α-cristobalite SiO2(101) surface with 4.9 single silanols/nm², etch step (*NH)(*O)2SiF + HF(g) + NH3(g) → (*NH)(*O)SiF2 + *OH + NH3(g) (HF breaking the Si-O back bond, with NH3 as the proton's relay; NH in place of one of the site's O neighbours), 1.63 nm² supercell; HSE06-D3(BJ)//r²SCAN+rVV10 (remark: r2SCAN+rVV10 missed its lab check on barriers; a barrierless path may exist; a lower adsorbed state, with the proton already passed, may exist; the saddle may be that of another motion); activation energy E_a with respect to the adsorbed reactant state 1.18 eV
Cl-terminated Si(001)-(2×1), reaction H2(g) + Cl* → H* + HCl(g) (exchange with a surface group; the two bonds swap partners) at a surface Si atom, surface cell area 2.36 nm²; HSE06-D3(BJ)//r²SCAN+rVV10 (remark: not checked against measurements); energy barrier measured from the adsorbed state 1.99 eV; saddle-point energy relative to the separated reactants 1.94 eV; ΔE‡_rev (adsorbed products) 1.34 eV